DFT (PBEsol) run on TiIrRu2Si4 (Pm) finished: density of states within about 0.2 eV of the Fermi energy = 0.419 states/eV per atom
DFT (PBE) run on tetragonal HfSi2N3 (I4/mmm, tetragonal) finished: density of states within about 0.2 eV of the Fermi energy = 0.435 states/eV per atom
r2SCAN meta-GGA run on trigonal SnMoSe4 (P3m1, trigonal) (remark: doubtful) finished: density of states within about 0.2 eV of the Fermi energy = 0.254 states/eV per atom
DFT (PBE) run on IrPt2NiSi4 (Pm), +0.5% biaxial strain in the (010) plane finished: density of states within about 0.2 eV of the Fermi energy = 0.247 states/eV per atom
DFT-LDA run on B2 TiRu finished: density of states within about 0.2 eV of the Fermi energy = 0.262 states/eV per atom, average band velocity magnitude at E_F = 7.491 10⁵ m/s, Voigt–Reuss–Hill shear modulus = 118.4 GPa, Hill-averaged Young's modulus = 306.6 GPa, C11 = 470.1 GPa, C12 = 138.4 GPa
DFT (PBEsol) run on Cu2In2SnSb (P-4m2), +3% biaxial strain in the (001) plane finished: density of states within about 0.2 eV of the Fermi energy = 0.350 states/eV per atom, E_strain = 15.49 meV atom⁻¹, average in-plane stress (σ_xx + σ_yy)/2 (tensile > 0) = 3.736 GPa
DFT (PBEsol) run on Cu3Au-type AuAg3 finished: density of states within about 0.2 eV of the Fermi energy = 0.307 states/eV per atom, Voigt–Reuss–Hill shear modulus = 35.77 GPa, Hill-averaged Young's modulus = 98.41 GPa, C11 = 158.7 GPa, C12 = 118.3 GPa, C44 = 52.42 GPa
LDA (VWN) run on MoN (P63/mmc), +1% biaxial strain in the (0001) plane finished: density of states within about 0.2 eV of the Fermi energy = 0.410 states/eV per atom